First-principles data

WMo$_{2}$Ta (P4/mmm) | PBEsol (remark: without LO-TO splitting) | top optical phonon 264 cm⁻¹
Ag5Sn (R32), +1.2% biaxial strain in the (10-10) plane | PET-OMAD-S (machine-learned potential) (remark: without LO-TO splitting) | top optical phonon 156 cm⁻¹
B$_{4}$NP$_{2}$Sb (P3m1) | HSE06 (remark: without LO-TO splitting) | top optical phonon 959 cm⁻¹
Sc$_{2}$TiPt$_{3}$ (Immm) | PBEsol (remark: without LO-TO splitting) | top optical phonon 274 cm⁻¹
ZrMo3C4 (I4/mmm) | SevenNet-l3i5 (machine-learned potential) (remark: without LO-TO splitting) | top optical phonon 641 cm⁻¹
CuNbAl$_{2}$ (P4/mmm) | PBEsol (remark: without LO-TO splitting) | top optical phonon 376 cm⁻¹
RuPt$_{2}$ (P-3m1) | SevenNet-0 (machine-learned potential) (remark: without LO-TO splitting) | top optical phonon 252 cm⁻¹
AlSn$_{3}$Cu$_{2}$ (Fmm2), -2.4% [010] uniaxial strain | MACE-MPA-0 (machine-learned potential) (remark: without LO-TO splitting) | top optical phonon 146 cm⁻¹
Al$_{2}$Ru (P4/mmm) | r2SCAN (remark: without LO-TO splitting) | top optical phonon 442 cm⁻¹
NaIn$_{3}$P$_{2}$Te$_{2}$ (P-4m2) | PET-MAD-S 1.6 (machine-learned potential) (remark: without LO-TO splitting) | top optical phonon 307 cm⁻¹
RaCd$_{2}$P$_{2}$ (P-3m1) | PET-MAD-S 1.6 (machine-learned potential) (remark: without LO-TO splitting) | top optical phonon 286 cm⁻¹
CsPbInCl6 (P312), -0.8% uniaxial strain along [11-20] | MACE-MPA-0 (machine-learned potential) (remark: without LO-TO splitting) | top optical phonon 253 cm⁻¹
Au$_{5}$Ag (P-62m), +2.25% shear, axes [0001] and [11-20] | PET-OMAD-S (machine-learned potential) (remark: without LO-TO splitting) | top optical phonon 150 cm⁻¹
Pd$_{2}$In$_{3}$ (P-3m1), uniaxial [11-20] strain of +2%, laterally clamped | HISS (remark: doubtful: differences from other cells or methods may come from unequal k-meshes, smearings or other settings; without LO-TO splitting) | top optical phonon 186 cm⁻¹
matlockite-type BaFCl, +3.6% shear, axes [001] and [110] | PET-MAD-S 1.6 (machine-learned potential) (remark: without LO-TO splitting) | top optical phonon 280 cm⁻¹
SbF3 (Ama2), at 0.5 GPa | HSE06+D3 (remark: without LO-TO splitting) | top optical phonon 587 cm⁻¹